DFT results

wurtzite-structure AlN with 33.3% of its cation sites occupied by Cr, fully relaxed, single Al$_{32}$Cr$_{16}$N$_{48}$ SQS; PBEsol (remark: the same calculation in HSE06 missed its lab check; a structure has almost no gap, so the k-mesh may be too coarse); calculated bandgap energy (counting any defect levels) 0.01 eV
CuAl$_{2}$ (#140), freestanding 0.48-nm-diameter nanowire oriented along the [001] direction, 6 atoms per unit cell, composition Al$_{4}$Cu$_{2}$, T = 300 K, transport along the wire axis; PBEsol on rescaled r²SCAN geometries (remark: not checked against measurements; gapped, so only thermal carriers conduct and the value is very unsure); G$_{ball}$ 0.826 G₀; ballistic conductance per unit cross-sectional area 0.354 ×10¹⁵ S/m²; ballistic G/A as a fraction of the bulk value 0.310; σ/σ$_{bulk}$ in the constant relaxation time approximation with τ = τ$_{bulk}$ 0.161
clean (110) surface of molybdenum, surface Mo atom (bonded to 10 Mo, and to Cl and Ti of the adsorbate; 0.1 Å below the adsorbate-free surface's top heavy atom; one of 2 alike) beside intact adsorbed TiCl4, adsorbed at a surface density of 0.89 × 10¹⁴ per cm²; r²SCAN+rVV10 (remark: partly dissociated, with a bond stretched by over 18%; at best metastable, as a reacted form is lower); smallest bonded Mo–Mo distance 2.61 Å; longest Mo–Mo bond 3.19 Å; r(Mo_surf–Cl_ads) 2.53 Å; r(Mo_surf–Ti_ads) 2.56 Å
clean (100) surface of nickel, surface Ni atom (bonded to 12 Ni; 1.7 Å below the surface's top heavy atom; one of 16 alike); PBEsol ΔSCF on r²SCAN+rVV10 geometries (remark: about the mean of a spin-split line); ΔBE(Ni 2p3/2) vs. the substrate peak 0.03 eV
Ge(001)-2x1:H, neutral Si atom on Ge's site, 1.28 nm² supercell; HSE06-D3(BJ)//r²SCAN+rVV10 (remark: r2SCAN+rVV10 missed its lab check); ΔE$_{seg}$ (L9 → L1, surface layer), <0 favourable -0.12 eV; second-layer (first subsurface layer) segregation energy, referenced to the ninth layer, negative if favourable 0.00 eV; layer-9-to-layer-3 segregation energy, inter-row position, negative values favour segregation 0.04 eV; E$_{seg}$(9→3), site below a dimer row, negative = favourable -0.04 eV; segregation energy from the ninth to the fourth atomic layer (between the dimer rows), negative if favourable 0.04 eV; layer-9-to-layer-4 segregation energy, beneath-dimer-row position, negative values favour segregation -0.05 eV
isolated rhenium atom on a free-standing hexagonal BN monolayer with a single boron vacancy; RPBE on r²SCAN+rVV10 geometries (remark: not checked against measurements; leaving the opening costs more); energy barrier for passing through the monolayer from the landing site 1.31 eV
MeOH adsorbed on bare anatase TiO2(101), non-dissociative adsorption, θ = 0.86 nm⁻²; rev-vdW-DF2//r²SCAN+rVV10; ΔE$_{ads}$ (negative means binding) -1.02 eV
the reaction SiFCH3* → SiCH3* + F* on Ru/Si-terminated CsCl-type RuSi(110); rev-vdW-DF2 (remark: not checked against measurements); ΔE$_{rxn}$ (species adsorbed separately) 0.71 eV
wurtzite-structure AlN with 16.7% of its cation sites occupied by Gd, (0001) film, ε$_{xx}$ = ε$_{yy}$ = -1%, single SQS cell (Al$_{40}$Gd$_{8}$N$_{48}$); PBEsol (remark: the same calculation in r2SCAN+rVV10 missed its lab check); high-frequency dielectric constant perpendicular to the c axis 5.28; ε$_{zz}$^∞ (z ∥ c) 5.44
MoO2Cl2 adsorbed on AlN(0001), with NH2 on three in four of the top Al atoms and NH3 on the rest, coverage 1.00 per nm², intact; rev-vdW-DF2//r²SCAN+rVV10 (remark: not checked against measurements; the slab has an unscreened polarization field); ΔE$_{ads}$ (negative means binding) -0.44 eV
amorphous TiN, spin polarization not included; RPBE on rescaled r²SCAN cells (remark: not checked against measurements; a learned potential made the glass); mass density (ρ$_{m}$) 4.62 g/cm³
otherwise Cl-covered Si(001)-2×1, reaction SiH3Cl(g) → SiH2Cl* + H* (dissociative adsorption) at the two atoms of one dimer (bare Si and bare Si), 2.36 nm² cell; r²SCAN+rVV10 (remark: not checked against measurements); binding energy of the reactant to the surface (negative if bound) -0.66 eV; product energy relative to the isolated reactants -2.47 eV
P42/nmc-phase HfO$_{2}$ whose cation sites are 3.12% V and whose anion sites are 1.56% N, fully relaxed, single Hf$_{31}$VO$_{63}$N SQS; r2SCAN (remark: the same calculation in r2SCAN+rVV10 missed its lab check; the tetragonal cell is distorted, and is tetragonal only on average); direction-averaged clamped-strain static permittivity 29.2; lowest principal static dielectric constant at constant strain 17.9; intermediate principal static κ at fixed strain 32.6; largest principal static dielectric constant at fixed strain 37.2
AlSb, tungsten interstitial defect (W$_\text{i}$); r²SCAN+rVV10; Bader charge on W for defect charge state q = +2 -0.20 e; Bader charge on W for defect charge state q = +1 -0.48 e; Bader charge on W for defect charge state q = 0 -0.76 e; Bader charge on W for defect charge state q = -1 -1.01 e
rock salt-type GaN:Mg,Ti (12.5% Mg, 12.5% Ti, relative to all cations), fully relaxed, single Ga$_{36}$Mg$_{6}$Ti$_{6}$N$_{48}$ SQS; r²SCAN+rVV10 (remark: this method missed its lab check); energy relative to the wurtzite phase 529.8 meV per formula unit
isolated neutral Te–Cs atom pair, state: lowest found, energy reference: free atoms; scalar-relativistic CCSD(T) (remark: not checked against measurements); interaction energy ΔE$_{int}$ at 2.4 Å 0.984 eV; interaction energy ΔE$_{int}$ at 2.6 Å -0.660 eV; interaction energy ΔE$_{int}$ at 2.8 Å -1.511 eV